{"formula": "Ir2ZnAl", "sg": "I4/mmm", "xc": "PBEsol", "electronic DOS in a window of about ±0.4 eV centered on the Fermi energy [states/eV per atom]": 0.325}
{"formula": "Al2Ti", "sg": "P2_1/m, No. 11", "case": "lattice parameters set to NiAl2 values", "xc": "HSE06", "electronic DOS in a window of about ±0.2 eV centered on the Fermi energy [states/eV per atom]": 0.551}
{"formula": "Pb5Si3", "sg": "Amm2, No. 38", "xc": "PET-OMAD-S (machine-learned potential)", "V/N [Å³/atom]": 32.2}
{"formula": "NbTlOBr4", "sg": "C2, No. 5", "case": "1 GPa", "xc": "r2SCAN+rVV10", "calculated Eg (direct) [eV]": 1.488}
{"formula": "Rh3TaTi2", "sg": "P4/mmm, No. 123", "xc": "r2SCAN", "electronic DOS in a window of about ±0.2 eV centered on the Fermi energy [states/eV per atom]": 0.962, "direction-averaged Drude plasma frequency [eV]": 5.066, "in-plane Drude plasma frequency [eV]": 5.071, "ħω_p,c [eV]": 5.058, "direction-averaged resistivity scaling figure of merit (ρ0λ) [10⁻¹⁶ Ω m²]": 8.186, "resistivity–mean free path product in the basal plane [10⁻¹⁶ Ω m²]": 8.011}
{"formula": "Al4Ni3Nb", "sg": "Pm, No. 6", "xc": "HSE06", "lowest zone-center optical phonon frequency (negative if imaginary) [cm^-1]": 67.05}
{"formula": "copper(I) nitrate", "sg": "R-3c, No. 167", "xc": "vdW-DF2", "electron effective mass [m_0]": 1.52}
{"formula": "defect chalcopyrite cadmium aluminum selenide", "sg": "I-4, No. 82", "xc": "SOGGA", "formation energy from the elements [eV atom⁻¹]": -0.71}
{"formula": "TlLi2AsI6", "sg": "R-3, No. 148", "xc": "HSE06", "remark": "without LO-TO splitting", "highest phonon wavenumber at q = 0 (without LO–TO splitting) [cm^-1]": 240}
{"formula": "AlScIn2N4", "sg": "C2/m", "xc": "r2SCAN", "lowest zone-center optical phonon frequency (negative if imaginary) [cm^-1]": 133.7, "average lattice thermal conductivity at 300 K [W m⁻¹ K⁻¹]": 6.458, "orientation-averaged phonon thermal conductivity at 300 K for isotopically pure material [W m⁻¹ K⁻¹]": 6.460}
{"formula": "Al2ZnTa", "sg": "I-4m2, No. 119", "xc": "r2SCAN", "electronic DOS in a window of about ±0.2 eV centered on the Fermi energy [states/eV per atom]": 0.315, "average Fermi velocity [10⁵ m/s]": 6.006}
{"formula": "VFeF6", "sg": "Fm-3m, No. 225", "xc": "PBEsol+DMFT", "remark": "not the ground state", "largest lasting magnetic moment of any d shell in the paramagnetic regime [μ_B]": 4.837, "maximum instantaneous local moment of a d shell [μ_B]": 4.853}
{"formula": "Cd5S4Se", "sg": "Cm, No. 8", "xc": "N12-SX", "calculated energy gap [eV]": 1.99}
{"formula": "Al5CuCo", "sg": "Cm, No. 8", "xc": "EAM (force field)", "bulk modulus B0 [GPa]": 94}
{"formula": "Hf2Ge", "sg": "I4/mcm, No. 140", "case": "+4.5% [100] uniaxial strain", "xc": "PBEsol", "electron-phonon mass enhancement parameter λ": 0.289, "mean free path of electrons at 300 K [nm]": 8.499}
{"formula": "SrSnO3", "sg": "Cmcm", "case": "+1.6% uniaxial strain along [100]", "xc": "SCAN", "calculated energy gap [eV]": 2.86, "observed": "unstrained SrSnO3 (perovskite, Pnma): optical gap 4.06 eV"}